DFT results

## encounter complex in the gas-phase formation of Si(OH)(OSiH3)2(OCH2CH3) from CH3CH2OH and Si(O)(OSiH3)2, singlet; second reactant: a molecular model of a silanone, which is an Si=O; surface modeled: silica
PBE0-D3(BJ)//ωB97X-D3(BJ) results
remark: not checked against measurements
ΔH_298 with respect to the isolated reactants: -113.9 kJ mol⁻¹

## reaction intermediate of AlCl3 + Al(CH3)3 → Al(CH3)Cl2 + Al(CH3)2Cl (ligand exchange, gas phase), singlet state, old and new bonds both present
ωB97M-V//ωB97X-D3(BJ) results
remark: not checked against measurements
ΔH_298 with respect to the isolated reactants: -124.2 kJ mol⁻¹

## product adduct in the gas-phase ligand-exchange reaction of TaF5 with Si2H6 to give TaHF4 and SiH3SiH2F, singlet spin state
PW6B95-D3(BJ)//ωB97X-D3(BJ) results
remark: not checked against measurements
ΔH_298 with respect to the isolated reactants: 20.0 kJ mol⁻¹

## pre-reaction complex of the gas-phase protolysis MoO2I2 + N2H4 → MoO2(NH2NH)I + HI, singlet spin state
r²SCAN-D4//ωB97X-D3(BJ) results
remark: not checked against measurements
ΔH_298 with respect to the isolated reactants: -69.4 kJ mol⁻¹

## encounter complex for gas-phase conversion of MoOF4 and AlH(CH3)2 into MoH(O)F3 and Al(CH3)2F by ligand exchange, singlet spin state
r²SCAN-D4//ωB97X-D3(BJ) (ωB97X-V for some structures) results
remark: not checked against measurements
ΔH_298 with respect to the isolated reactants: -67.5 kJ mol⁻¹

## post-reaction complex of the silylation SiH3N(CH3)2 + SiHCl3 → SiH3SiCl3 + HN(CH3)2 in the gas phase, singlet spin state
PW6B95-D3(BJ)//ωB97X-D3(BJ) results
remark: not checked against measurements
ΔH_298 with respect to the isolated reactants: 10.5 kJ mol⁻¹

## MoO2I2···CH3 pre-reaction complex for gas-phase abstraction leading to MoO2I + CH3I, doublet state
ωB97M-V//ωB97X-D3(BJ) results
remark: not checked against measurements
ΔH_298 with respect to the isolated reactants: -17.0 kJ mol⁻¹

## intermediate of the gas-phase reaction Al(CH3CH(CH3)O)(CH3)2 + Si(OCH3)(OSiH3)3 → Al(CH3O)(CH3)2 + Si(OSiH3)3(OCH(CH3)2), singlet, with both the old and the new bonds; second reactant: a molecular model of a methoxy group; surface modeled: silica
ωB97M-V//ωB97X-D3(BJ) results
remark: not checked against measurements
ΔH_298 with respect to the isolated reactants: -118.5 kJ mol⁻¹

## CH3OH···Si(OH)(OSiH3)3 product complex formed from H2O and Si(OCH3)(OSiH3)3 in the gas phase, singlet; second reactant: a molecular model of a methoxy group; surface modeled: silica
PW6B95-D3(BJ)//ωB97X-D3(BJ) results
remark: not checked against measurements
ΔH_298 with respect to the isolated reactants: -26.7 kJ mol⁻¹

## post-reaction complex of the silylation InF3 + Si2H6 → In(SiH3)F2 + SiH3F in the gas phase, singlet spin state
ωB97M-V//ωB97X-D3(BJ) results
remark: not checked against measurements
ΔH_298 with respect to the isolated reactants: -199.2 kJ mol⁻¹

## the product complex of the gas-phase ligand exchange SiCl4 + Al(C2H5)3 → SiCl3CH2CH3 + Al(C2H5)2Cl, singlet
ωB97M-V//ωB97X-D3(BJ) results
remark: not checked against measurements
ΔH_298 with respect to the isolated reactants: -152.0 kJ mol⁻¹

## MoOF3···SiF(OSiH3)3 product complex formed from MoOF4 and Si(OSiH3)3 in the gas phase, doublet; second reactant: a molecular model of an E′ centre, which is a threefold Si with an unpaired electron; surface modeled: silica
r²SCAN-D4//ωB97X-D3(BJ) results
remark: not checked against measurements
ΔH_298 with respect to the isolated reactants: -293.4 kJ mol⁻¹

## entrance-channel complex for gas-phase formation of CH3SiH2SiCl(CH3)CH3 from SiCl(CH3)3 and SiH2 by insertion, singlet spin state
r²SCAN-D4//ωB97X-D3(BJ) results
remark: not checked against measurements
ΔH_298 with respect to the isolated reactants: -55.1 kJ mol⁻¹

## encounter complex for gas-phase conversion of NiCl2 and Si2H6 into NiHCl and SiH3SiH2Cl by ligand exchange, S = 1
PW6B95-D3(BJ)//ωB97X-D3(BJ) results
remark: not checked against measurements
ΔH_298 with respect to the isolated reactants: -39.7 kJ mol⁻¹

## complex of WF5 with SiH3F produced in the gas-phase abstraction reaction between WF6 and SiH3, doublet state
PBE0-D3(BJ)//ωB97X-D3(BJ) results
remark: not checked against measurements; strong spin-orbit coupling is left out
ΔH_298 with respect to the isolated reactants: -162.8 kJ mol⁻¹

## reaction intermediate of Al(CH3)2Cl + BH3 → AlH(CH3)Cl + BH2CH3 (ligand exchange, gas phase), singlet state, old and new bonds both present
r²SCAN-D4//ωB97X-D3(BJ) results
remark: not checked against measurements
ΔH_298 with respect to the isolated reactants: -137.1 kJ mol⁻¹

## gas-phase encounter complex of MoO2Br2 and HOSiH2OSiH2OH leading to MoO2(OSiH2OSiH2OH)Br and HBr, singlet; path: proton relay through the neighboring OH; second reactant: a molecular model of a pair of neighbouring silanols; surface modeled: silica
PBE0-D3(BJ)//ωB97X-D3(BJ) results
remark: not checked against measurements
ΔH_298 with respect to the isolated reactants: -61.5 kJ mol⁻¹

## gas-phase encounter complex of Al(CH3)3 and SiH3OH leading to Al(OSiH3)(CH3)2 and CH4, singlet; second reactant: a molecular model of a lone silanol, in its smallest model; surface modeled: silica
PW6B95-D3(BJ)//ωB97X-D3(BJ) results
remark: not checked against measurements
ΔH_298 with respect to the isolated reactants: -65.3 kJ mol⁻¹

## the reactant complex of the gas-phase reaction Hf(CH3)2Cp2 + HOSiH2OSiH2OH → Hf(OSiH2OSiH2OH)(CH3)Cp2 + CH4, singlet; second reactant: a molecular model of a pair of neighbouring silanols; surface modeled: silica
PBE0-D3(BJ)//ωB97X-D3(BJ) results
remark: not checked against measurements
ΔH_298 with respect to the isolated reactants: -30.2 kJ mol⁻¹

## initial complex formed between Mo(C6H6)(CO)2 and NH3 in the gas phase before the oxidative-addition step that yields MoH(C6H6)(NH2)(CO)2, singlet spin state
r²SCAN-D4//ωB97X-D3(BJ) results
remark: not checked against measurements
ΔH_298 with respect to the isolated reactants: -126.6 kJ mol⁻¹

## reactant complex of the gas-phase reaction Al(CH3CH(CH3)O)(CH3)2 + cyclo[OSiH2OSiH2] → Al(OSiH2OSiH2CH3)(CH3CH(CH3)O)(CH3), singlet; second reactant: a molecular model of a siloxane ring of two Si; surface modeled: silica
ωB97M-V//ωB97X-D3(BJ) results
remark: not checked against measurements
ΔH_298 with respect to the isolated reactants: -79.8 kJ mol⁻¹

## the product complex of the gas-phase ligand exchange Ta((CH3)3CN)(N(CH3)2)3 + Si2H6 → TaH((CH3)3CN)(N(CH3)2)2 + CH3N(CH3)SiH2SiH3, singlet
r²SCAN-D4//ωB97X-D3(BJ) results
remark: not checked against measurements
ΔH_298 with respect to the isolated reactants: 8.5 kJ mol⁻¹

## an intermediate of the gas-phase ligand exchange Ru(EtCp)(dmpd) + Al(CH3)3 → Ru(EtCp)(CH3) + Al(dmpd)(CH3)2, singlet, with both the old and the new bonds; dmpd: 2,4-dimethylpentadienyl
ωB97M-V//ωB97X-D3(BJ) results
remark: not checked against measurements
ΔH_298 with respect to the isolated reactants: -7.3 kJ mol⁻¹

## the product complex of the gas-phase reaction Hf(CH3O)(MeCp)2(CH3) + Si(NH2)4 → Hf(NHSi(NH2)3)(MeCp)2(CH3) + CH3OH, singlet; second reactant: a molecular model of an amino group; surface modeled: silicon nitride
PW6B95-D3(BJ)//ωB97X-D3(BJ) results
remark: not checked against measurements
ΔH_298 with respect to the isolated reactants: 21.2 kJ mol⁻¹